First-principles data

KO3Ru (Pm-3m); rev-vdW-DF2; DOS near EF (about ±0.2 eV) 0.791 states/eV per atom
C3Ge2Sn3 (Pm), +0.75% strain applied along the [100] axis; DFT (PBEsol); DOS near EF (about ±0.2 eV) 0.084 states/eV per atom; E_strained − E_unstrained 0.340 meV per atom; σ (uniaxial, tension positive) 0.846 GPa
rocksalt HgO; r2SCAN-L; DOS near EF (about ±0.2 eV) 0.401 states/eV per atom; avg. Fermi velocity vF 2.887 10⁵ m/s
Al3GaMn (Imma), without spin polarization; DFT (PBEsol); DOS near EF (about ±0.2 eV) 0.549 states/eV per atom; ΔE vs. FM start 10.54 meV per Mn atom
CdNi5 (P-62m); DFT (PBEsol); DOS near EF (about ±0.2 eV) 1.500 states/eV per atom; spin polarisation of the electronic states near the Fermi level -69.58 %; maximum local spin moment 0.512 Bohr magnetons; MAE per atom (> 0 for easy axis) 0.007 meV per atom; magnetocrystalline anisotropy energy density (positive for an easy axis) 0.094 MJ/m³; mL (most magnetic element) 0.040 Bohr magnetons
Co5Cu3 (R-3m), under biaxial strain of +2.25% in the (0001) plane, other dimensions fixed; BEEF-vdW; DOS near EF (about ±0.2 eV) 1.122 states/eV per atom; spin polarisation of the electronic states near the Fermi level -74.17 %; maximum local spin moment 1.679 Bohr magnetons
AgBr5ClCs2Sn (I4mm); PBEsol+D3(BJ); DOS near EF (about ±0.2 eV) 0.129 states/eV per atom
4H hexagonal Ag; DFT (r2SCAN); DOS near EF (about ±0.2 eV) 0.264 states/eV per atom; avg. Fermi velocity vF 14.40 10⁵ m/s